Simulation summary

crystal, case, functional, remark, result
surface reaction SiHF3_ads → SiF3_ads + H_ads on single-crystal Ir(100), -, harmonic transition-state theory on RPBE//rev-vdW-DF2, it probably has a faster way to split; no saddle was found on the path; a reactant or product has no intact minimum, "log10 kb (s⁻¹ per site, unit coverages) at 300 °C 1.4"
the reaction RuCp2* → Ru(cyclo[CCHCHCHCH])(Cp)* + H* on Ru(10-11), -, harmonic transition-state theory on r2SCAN+rVV10//rev-vdW-DF2, "the same calculation in rev-vdW-DF2 missed its lab check on barriers; an adsorbate's ring lies on the surface, and has nearly left its metal", "log10 kb (s⁻¹ per site, unit coverages) at 300 °C -17.7"
the reaction Al(C2H5)3Cl* + RuCl(CO)3* → Al(C2H5)2Cl* + Ru(C2H5)Cl(CO)3* on Al/Ru-terminated RuAl(110), -, harmonic transition-state theory on RPBE//rev-vdW-DF2, "a ligand is bound by another atom than usual; a lower path, on which other bonds change too, may exist; the barrier may be far too high, as the path may not begin at the reactant's lowest pose; only an estimate, as no saddle converged", "log10 kb (s⁻¹ per site, unit coverages) at 300 °C -15.2"
surface step Ni(CH2CHCH2)2* → Ni(CH2CHCH2)(CH2CCH2)* + H* on the Ni termination of δ-Ni2Si(100) (cell axes b < a < c) covered beforehand with 8.6 SiCl per nm², simulation cell of 1.05 nm² in the surface plane, harmonic transition-state theory on RPBE//rev-vdW-DF2, "the surface itself rearranges; the layer rearranges into a lower form than its reference; an adsorbed state may be short-lived; the layer has a lower arrangement that the search missed; the layer rearranges into a higher form than its reference, and a lower one may exist; the barrier may be too low, as DFT didn't follow the whole path", "log10 kb (s⁻¹ per site, unit coverages) at 300 °C -24.9"
SiCl3OC(CH3)(CHC(CH3)(O))* → SiCl2OC(CH3)(CHC(CH3)(O))* + Cl* on Ni/Si-terminated NiSi(010) (axes b < a < c), -, harmonic transition-state theory on r2SCAN+rVV10//rev-vdW-DF2, the same calculation in rev-vdW-DF2 missed its lab check on barriers, "log10 kb (s⁻¹ per site, unit coverages) at 300 °C -4.2; log10 of the reactive sticking coefficient at 300 °C 0.0"
reaction WBr* → W* + Br* on Si-terminated tetragonal WSi2(112) precovered with 14.5 Si per nm², simulation cell of 1.24 nm² in the surface plane, harmonic transition-state theory on rev-vdW-DF2, "this method missed its lab check on clean surfaces' barriers; an adsorbed state may be short-lived; the barrier may be too high, as the path starts above the reactants' lowest state; the search may have missed a lower arrangement of the layer", "log10 kb (s⁻¹ per site, unit coverages) at 300 °C 4.9"
"SiH3CH3* → SiH2CH3* + H* step on Co/Si-terminated CoSi(100) carrying 3.2 preadsorbed N,N'-dimethylacetamidinate (Me-amd) ligands per nm²", "1.56 nm² cell, Me-amd: N,N'-dimethylacetamidinate", harmonic transition-state theory on rev-vdW-DF2, this method missed its lab check on clean surfaces' barriers; the layer rearranges into a lower form than its reference; the layer has a lower arrangement that the search missed, "log10 kb (s⁻¹ per site, unit coverages) at 300 °C 5.9"
reaction Mo(CH2CHCH2)Cp(CO)2* → Mo(cyclo[CCHCHCHCH])(CH2CHCH2)(CO)2* + H* on Mo(110), -, harmonic transition-state theory on optB88-vdW//rev-vdW-DF2, "the same calculation in rev-vdW-DF2 missed its lab check on barriers; an adsorbate's ring lies on the surface, and has nearly left its metal; it probably has a faster way to split", "log10 kb (s⁻¹ per site, unit coverages) at 300 °C -3.1"
dissociation of adsorbed Si2H6 into 2 adsorbed SiH3 on the Si-terminated Mo3Si(110) surface precovered with 8.9 Si per nm², simulation cell of 1.35 nm² in the surface plane, harmonic transition-state theory on RPBE//rev-vdW-DF2, -, "log10 kb (s⁻¹ per site, unit coverages) at 300 °C -5.4; log10 of the reactive sticking coefficient at 300 °C -13.0"
the reaction Si2H6* → SiH3SiH2* + H* on Si-terminated tetragonal MoSi2(112) precovered with 5.6 I per nm², 1.24 nm² cell, harmonic transition-state theory on RPBE//rev-vdW-DF2, "the surface itself rearranges; the layer rearranges into a higher form than its reference, and a lower one may exist; the barrier may be far too high, as the path may not begin at the reactant's lowest pose; the search may have missed a lower arrangement of the layer", "log10 kb (s⁻¹ per site, unit coverages) at 300 °C 4.6"
the reaction MoH2(cyclo[CCHCHCHCH])(Cp)* → MoH2(Cp)* + cyclo[CCHCHCHCH]* on Mo/N-terminated β-Mo2N(001), -, harmonic transition-state theory on RPBE//rev-vdW-DF2, -, "log10 kb (s⁻¹ per site, unit coverages) at 300 °C 8.3"
reaction SiH3CH3* → SiH2CH3* + H* on Si-terminated IrSi(011) (axes b < a < c) precovered with 8.9 CH3 per nm², simulation cell of 1.57 nm² in the surface plane, harmonic transition-state theory on r2SCAN+rVV10//rev-vdW-DF2, "the same calculation in rev-vdW-DF2 missed its lab check on clean surfaces' barriers; the layer has a lower arrangement that the search missed; counts from the reactant's rearranged layer; the top may be too high, as its layer is in a higher form than the reactant's", "log10 kb (s⁻¹ per site, unit coverages) at 300 °C -14.4; log10 of the reactive sticking coefficient at 300 °C, neglecting site blocking by the layer -19.0"
the reaction Rh(cyclo[CCHCHCHCH])(cod)* → Rh(cod)* + cyclo[CCHCHCHCH]* on Rh(100), "cod: 1,5-cyclooctadiene", harmonic transition-state theory on optB88-vdW//rev-vdW-DF2, the same calculation in rev-vdW-DF2 missed its lab check on barriers, "log10 kb (s⁻¹ per site, unit coverages) at 300 °C 11.5"
reaction SiH3Cl* → SiH2Cl* + H* on Si-terminated NiSi2(111) precovered with 5.2 CH2CHCH2 per nm², simulation cell of 1.15 nm² in the surface plane, harmonic transition-state theory on RPBE//rev-vdW-DF2, "the surface itself rearranges; the layer has a lower arrangement that the search missed; the layer rearranges into a higher form than its reference, and a lower one may exist; the search may have missed a lower arrangement of the layer", "log10 kb (s⁻¹ per site, unit coverages) at 300 °C -4.8"
the reaction SiH3CH3* → SiH2CH3* + H* on Si-terminated TaSi2(10-12) precovered with 7.9 Br per nm², 1.53 nm² cell, harmonic transition-state theory on r2SCAN+rVV10//rev-vdW-DF2, "the same calculation in rev-vdW-DF2 missed its lab check on clean surfaces' barriers; the surface itself rearranges; the layer rearranges into a higher form than its reference, and a lower one may exist; the layer has a lower arrangement that the search missed; may include a further rebuilding of the surface; only an estimate, as no saddle converged", "log10 kb (s⁻¹ per site, unit coverages) at 300 °C 4.8"
decomposition of adsorbed SiFN(CH3)2 to adsorbed N(CH3)2 and adsorbed SiF on Co/Si-terminated CoSi2(110), -, harmonic transition-state theory on optB88-vdW//rev-vdW-DF2, the same calculation in rev-vdW-DF2 missed its lab check on barriers, "log10 kb (s⁻¹ per site, unit coverages) at 300 °C 4.6"
the reaction H2* → 2 H* on Al/Ni-terminated NiAl(110) precovered with 14.9 H per nm², 0.94 nm² cell, harmonic transition-state theory on RPBE//rev-vdW-DF2, "the layer rearranges into a higher form than its reference, and a lower one may exist; DFT didn't follow the whole path", "log10 kb (s⁻¹ per site, unit coverages) at 300 °C 9.5"
surface reaction Al(CH3)3Cl_ads → Al(CH3)3_ads + Cl_ads on single-crystal Ni(111), -, harmonic transition-state theory on rev-vdW-DF2, this method missed its lab check on barriers; further bonds break past the saddle, "log10 kb (s⁻¹ per site, unit coverages) at 300 °C 9.8"
the reaction CH3CNC(CH)CH2* → CH2C(CH)N* + CH3C* on Al/Cu-terminated θ-CuAl2(101), -, harmonic transition-state theory on r2SCAN+rVV10//rev-vdW-DF2, the same calculation in rev-vdW-DF2 missed its lab check on barriers; the surface itself rearranges; a lower minimum than the products' lies just after the saddle, "log10 kb (s⁻¹ per site, unit coverages) at 300 °C -0.3"
"HfSi(210) surface step from NH3* + I* to NH2* + HI* (reaction on the Si-terminated slab, bulk cell b < c < a)", -, harmonic transition-state theory on rev-vdW-DF2, this method missed its lab check on barriers, "log10 kb (s⁻¹ per site, unit coverages) at 300 °C 12.0"